rev-vdW-DF2 run on solid Ru(C17H29)(CO)2H (C17H29 has SMILES CC(C)c1c[c-](C(C)C)c(C(C)C)c1C(C)C), crystalline molecular solid, C2/c, 4 formula units per primitive unit cell, crystallographic disorder removed in the model (remark: this method missed its lab check on differences between like compounds; this functional's sublimation energies depend on the pseudopotentials) finished: energy of sublimation in the static-lattice approximation = 119.8 kJ/mol, heat of sublimation at 298 K = 115.3 kJ/mol, cohesive energy of the crystal relative to unrelaxed molecules = 127.6 kJ/mol, intramolecular energy change on going from the crystal conformation to the relaxed gas-phase conformation = -7.8 kJ/mol
r2SCAN+rVV10//rev-vdW-DF2 run on solid Y(hmds)(C5Me5)2, molecular crystal, space group P-3, 6 formula units per primitive cell, hypothetical packing copied from the La analogue (remark: the same calculation in rev-vdW-DF2 missed its lab check on differences between like compounds) finished: energy of sublimation in the static-lattice approximation = 151.3 kJ/mol, sublimation enthalpy at 298 K from the static energy with a −2RT correction = 146.3 kJ/mol
r2SCAN-D4//rev-vdW-DF2 run on solid-state Y(C₁₇H₂₉)(C₈H₈), molecular solid, space group: P21/c, formula units per primitive cell: 4 (remark: the same calculation in rev-vdW-DF2 missed its lab check on differences between like compounds) finished: energy of sublimation in the static-lattice approximation = 117.6 kJ/mol, sublimation enthalpy at 298 K from the static energy with a −2RT correction = 112.6 kJ/mol, D4 vdW part of the vibrationless sublimation energy = 84.9 kJ/mol
rev-vdW-DF2 run on solid Dy(C5Me5)2(allyl), molecular solid, space group: I-4, formula units per primitive cell: 4 (remark: this method missed its lab check on differences between like compounds; this functional's sublimation energies depend on the pseudopotentials) finished: energy of sublimation in the static-lattice approximation = 129.2 kJ/mol, sublimation enthalpy at 298 K from the static energy with a −2RT correction = 124.3 kJ/mol, cohesive energy of the crystal relative to unrelaxed molecules = 133.1 kJ/mol, intramolecular energy change on going from the crystal conformation to the relaxed gas-phase conformation = -3.9 kJ/mol
r2SCAN+rVV10//rev-vdW-DF2 run on solid Cr(C8H10O2)(CO)3 (C8H10O2 has SMILES COc1cccc(OC)c1), molecular crystal, space group Pnma, 8 formula units per primitive cell (remark: the same calculation in rev-vdW-DF2 missed its lab check on differences between like compounds; the volume may be wrong, to judge by measurements) finished: energy of sublimation in the static-lattice approximation = 134.0 kJ/mol, heat of sublimation at 298 K = 128.1 kJ/mol
rev-vdW-DF2 run on solid Cu(tmeda)(C6F12O3) (C6F12O3 has SMILES [O-]C(OC([O-])(C(F)(F)F)C(F)(F)F)(C(F)(F)F)C(F)(F)F), molecular P1 phase with a 2-formula-unit primitive cell (remark: this method missed its lab check on differences between like compounds; this functional's sublimation energies depend on the pseudopotentials) finished: energy of sublimation in the static-lattice approximation = 146.9 kJ/mol, sublimation enthalpy at 298 K from the static energy with a −2RT correction = 142.0 kJ/mol, cohesive energy of the crystal relative to unrelaxed molecules = 153.3 kJ/mol, intramolecular energy change on going from the crystal conformation to the relaxed gas-phase conformation = -6.4 kJ/mol
rev-vdW-DF2 run on solid Mo(iPr-amd)(C5Me5)(C3H9NSi) (C3H9NSi has SMILES C[Si](C)(C)[N-2]), molecular solid, space group: P21/c, formula units per primitive cell: 8 (remark: this method missed its lab check on differences between like compounds; this functional's sublimation energies depend on the pseudopotentials) finished: energy of sublimation in the static-lattice approximation = 138.7 kJ/mol, sublimation enthalpy at 298 K from the static energy with a −2RT correction = 133.7 kJ/mol, cohesive energy of the crystal relative to unrelaxed molecules = 142.5 kJ/mol, intramolecular energy change on going from the crystal conformation to the relaxed gas-phase conformation = -3.8 kJ/mol